DFT-r2SCAN gives Zn3Ga2Se6 in R3 a r2SCAN-BTE phonon thermal conductivity at room temperature, maximised over all directions of 6.78 W/(m K).
DFT-r2SCAN predicts that K2PdC2 in P-3m1 has a r2SCAN-BTE phonon thermal conductivity at room temperature, maximised over all directions of 15.30 W/(m K).
DFT-r2SCAN predicts that Hf3WN6 in Cmc2_1 has a r2SCAN-BTE phonon thermal conductivity at room temperature, maximised over all directions of 7.20 W/(m K).
DFT-r2SCAN predicts that wurtzite-derived orthorhombic zinc tin nitride in Pna2_1 has a r2SCAN-BTE phonon thermal conductivity at room temperature, maximised over all directions of 45.56 W/(m K).
DFT-r2SCAN predicts that Cd2GeO4 in P4322 has a r2SCAN-BTE phonon thermal conductivity at room temperature, maximised over all directions of 6.39 W/(m K).
DFT-r2SCAN gives LiSi2N3 in Cmc21 a r2SCAN-BTE phonon thermal conductivity at room temperature, maximised over all directions of 70.38 W/(m K).
DFT-r2SCAN predicts that AgCuCdSiSe4 in I-4 has a r2SCAN-BTE phonon thermal conductivity at room temperature, maximised over all directions of 1.24 W/(m K).
DFT-r2SCAN gives Mg4ZnSe5 in Cmc2_1 (temperature: 300) a r2SCAN-BTE phonon thermal conductivity at room temperature, maximised over all directions of 14.00 W/(m K), a r2SCAN-BTE orientationally averaged lattice thermal conductivity at room temperature in the isotopically pure limit of 12.72 W/(m K), a four-phonon scattering fraction for heat-carrying modes at room temperature from the Boltzmann transport equation with r2SCAN of 14.3 %, a mean free path above which phonons carry half of the heat at room temperature (Boltzmann transport, r²SCAN) of 125.4 nm, a r2SCAN phonon thermal conductivity in the a direction at room temperature from Boltzmann transport theory of 10.33 W/(m K) and a phonon thermal conductivity along b at room temperature from r²SCAN Boltzmann transport calculations of 11.86 W/(m K).
DFT-r2SCAN predicts that NaInS2 in R-3m has a r2SCAN-BTE phonon thermal conductivity at room temperature, maximised over all directions of 3.36 W/(m K).
r²SCAN+rVV10 gives kesterite-type Cu2ZnSiTe4 (temperature: 300) a r2SCAN-BTE phonon thermal conductivity at room temperature, maximised over all directions of 8.82 W/(m K), a r2SCAN-BTE orientationally averaged lattice thermal conductivity at room temperature in the isotopically pure limit of 8.90 W/(m K), a four-phonon scattering fraction for heat-carrying modes at room temperature from the Boltzmann transport equation with r2SCAN of 14.4 %, a mean free path above which phonons carry half of the heat at room temperature (Boltzmann transport, r²SCAN) of 144.5 nm, a r2SCAN phonon thermal conductivity in the a direction at room temperature from Boltzmann transport theory of 8.82 W/(m K) and a phonon thermal conductivity along b at room temperature from r²SCAN Boltzmann transport calculations of 8.82 W/(m K).
DFT-r2SCAN predicts that In4GeSe4 in Pa-3 has a r2SCAN-BTE phonon thermal conductivity at room temperature, maximised over all directions of 2.85 W/(m K).
DFT-r2SCAN predicts that gallium monoarsenide (temperature: 300) has a r2SCAN-BTE phonon thermal conductivity at room temperature, maximised over all directions of 44.30 W/(m K), a r2SCAN-BTE orientationally averaged lattice thermal conductivity at room temperature in the isotopically pure limit of 45.34 W/(m K), a four-phonon scattering fraction for heat-carrying modes at room temperature from the Boltzmann transport equation with r2SCAN of 10.3 %, a mean free path above which phonons carry half of the heat at room temperature (Boltzmann transport, r²SCAN) of 180.2 nm, a r2SCAN phonon thermal conductivity in the a direction at room temperature from Boltzmann transport theory of 44.30 W/(m K) and a phonon thermal conductivity along b at room temperature from r²SCAN Boltzmann transport calculations of 44.30 W/(m K). As measured, GaAs (F-43m) has a thermal conductivity of 0.46 W/(cm K) (300 K).
DFT-r2SCAN predicts that Sc2GeTe4 in C2/m (temperature: 300, grain: 50) has a r2SCAN-BTE phonon thermal conductivity at room temperature, maximised over all directions of 1.28 W/(m K), a r2SCAN-BTE orientationally averaged lattice thermal conductivity at room temperature in the isotopically pure limit of 0.96 W/(m K), a four-phonon scattering fraction for heat-carrying modes at room temperature from the Boltzmann transport equation with r2SCAN of 20.0 %, a mean free path above which phonons carry half of the heat at room temperature (Boltzmann transport, r²SCAN) of 10.5 nm, a r2SCAN phonon thermal conductivity in the a direction at room temperature from Boltzmann transport theory of 0.68 W/(m K) and a phonon thermal conductivity along b at room temperature from r²SCAN Boltzmann transport calculations of 1.28 W/(m K).
r²SCAN+rVV10 gives Zn4Se3S in P-43m (temperature: 300) a r2SCAN-BTE phonon thermal conductivity at room temperature, maximised over all directions of 17.80 W/(m K), a r2SCAN-BTE orientationally averaged lattice thermal conductivity at room temperature in the isotopically pure limit of 18.49 W/(m K), a four-phonon scattering fraction for heat-carrying modes at room temperature from the Boltzmann transport equation with r2SCAN of 15.0 %, a mean free path above which phonons carry half of the heat at room temperature (Boltzmann transport, r²SCAN) of 278.2 nm, a r2SCAN phonon thermal conductivity in the a direction at room temperature from Boltzmann transport theory of 17.80 W/(m K) and a phonon thermal conductivity along b at room temperature from r²SCAN Boltzmann transport calculations of 17.80 W/(m K).
r²SCAN+rVV10 predicts that Ga2GeS in I-42d has a r2SCAN-BTE phonon thermal conductivity at room temperature, maximised over all directions of 10.92 W/(m K).
DFT-r2SCAN gives lutetium orthoaluminate in Pnma a r2SCAN-BTE phonon thermal conductivity at room temperature, maximised over all directions of 11.50 W/(m K).